Simulation summary

Fe4InGaN2 in P-6m2
functional: PBEsol
total magnetic moment per atom: 0.4 Bohr magnetons per atom

tetragonal Al5Cu4Mn in P4/mmm, No. 123, (100) plane strained biaxially by -1.5%
functional: PBEsol
total magnetic moment per atom: 0.1 Bohr magnetons per atom

orthorhombic CuNiPt in Imma, No. 74, at 4.5 GPa
functional: HSE03
total magnetic moment per atom: 0.2 Bohr magnetons per atom

Tl2VSiO5 in P4/nmm
functional: r2SCAN
total magnetic moment per atom: 0.1 Bohr magnetons per atom

tetragonal CuFeIr6 in P4/mmm, No. 123, -3.6% strain applied along the [110] axis
functional: HSE12s
total magnetic moment per atom: 0.8 Bohr magnetons per atom

rhombohedral KSe2Sm in R-3m, No. 166, -2% strain applied along the [11-20] axis
functional: PBEsol
total magnetic moment per atom: 1.2 Bohr magnetons per atom

cubic OPbTi3 in Pm-3m, No. 221
functional: HSE06
total magnetic moment per atom: 1.0 Bohr magnetons per atom

monoclinic CrInTe4 in P2/m, No. 10
functional: PBEsol
total magnetic moment per atom: 0.0 Bohr magnetons per atom

orthorhombic Fe3Ir3Pd in Cmcm, No. 63
functional: TM
total magnetic moment per atom: 0.0 Bohr magnetons per atom

monoclinic C4H12CuN2O4 in P21/c, No. 14
functional: optB86b-vdW+U
total magnetic moment per atom: 0.0 Bohr magnetons per atom

tetragonal Cl5NiRb2 in I4mm, No. 107
functional: mBJ
total magnetic moment per atom: 0.1 Bohr magnetons per atom

trigonal Ca3FeNb2O9 in P-3m1, No. 164, at 6 GPa
functional: LDA
remark: doubtful: the run may have ended in a false, metastable or unconverged electronic or spin state
total magnetic moment per atom: 0.3 Bohr magnetons per atom

Fe14CoPb in Cmmm
functional: WC
total magnetic moment per atom: 2.1 Bohr magnetons per atom

monoclinic Ag4Au5Mn in P2/m, No. 10
functional: r2SCAN+rVV10
remark: not the ground state
total magnetic moment per atom: 0.4 Bohr magnetons per atom

triclinic CdMnNbO6Zn in P1, No. 1, AFM, alternating (010) planes
functional: r2SCAN+rVV10
total magnetic moment per atom: 0.0 Bohr magnetons per atom

tetragonal AuFeGa2Rh4 in P4/mmm, No. 123, (001) plane strained biaxially by -3%
functional: LDA
total magnetic moment per atom: 0.5 Bohr magnetons per atom

tetragonal CoFe4NiPd2 in I4/mmm, No. 139
functional: PBEsol
total magnetic moment per atom: 1.7 Bohr magnetons per atom

rhombohedral F6NiSb in R-3, No. 148, at 6 GPa
functional: TM
total magnetic moment per atom: 0.2 Bohr magnetons per atom

tetragonal Hf3MnPd12 in P4/mmm, No. 123
functional: PBEsol
total magnetic moment per atom: 0.3 Bohr magnetons per atom

tetragonal BrNU in P4/nmm, No. 129
functional: rVV10+SOC
total magnetic moment per atom: 0.6 Bohr magnetons per atom

tetragonal GdO4V in I41/amd, No. 141, (100) plane strained biaxially by +1.5%
functional: DD-RSH-CAM
total magnetic moment per atom: 1.2 Bohr magnetons per atom

Ti2Ta2CoAl7 in Imm2, -1.5% biaxial strain in the (001) plane, other dimensions held
functional: SOGGA
total magnetic moment per atom: 0.0 Bohr magnetons per atom

rhombohedral FeHfLiO6Zr in R3, No. 146
functional: PBEsol
total magnetic moment per atom: 0.5 Bohr magnetons per atom

orthorhombic CrO3Si in Pmma, No. 51, spin spiral with a rotation angle of 120°
functional: LDA
remark: doubtful: it relaxed to a cell whose proportions differ from the given one's by over 8%
total magnetic moment per atom: 0.0 Bohr magnetons per atom